First-principles data

Crystal & Case & Functional & Effective coordination number of O & Mean interatomic distance from O to its bonded neighbors [angstrom] \\
\hline
polar orthorhombic (Pca21) Hf0.25Zr0.75O2 with Ba on 3.12% of the cation sites and compensating vacancies on 1.56% of the O sites & 0 GPa, Zr24Hf7BaO63 quasirandom supercell, single configuration & r²SCAN+rVV10 & 3.3 & 2.140 \\
ZrO2 in the tetragonal P42/nmc phase with 6.25% germanium and 6.25% titanium substitution on the cation sublattice & 0 GPa, Zr28Ge2Ti2O64 quasirandom supercell, single configuration & r²SCAN+rVV10 & 3.0 & 2.087 \\